Simulation summary

PET-MAD-S 1.6 (machine-learned potential) predicts that a tetragonal TaTe4(110) slab (P4/mcc, tetragonal) (9.4 Å film) has a surface energy γ of 0.06 J m-2. SevenNet-0 (machine-learned potential) predicts that a tetragonal Ti3Nb(100) slab (I4/mmm, tetragonal) (8.0 Å film) has a surface energy γ of 1.79 J m-2. DFT-PBE predicts that a rhombohedral GaAlO3(0001) slab (R-3, rhombohedral) (8.9 Å film) has a surface energy γ of 0.91 J m-2. DFT (LDA) gives a rutile SnO2(100) slab (4.8 Å film) (remark: doubtful: it includes the strain energy of another functional's geometry) a surface energy γ of 1.57 J m-2.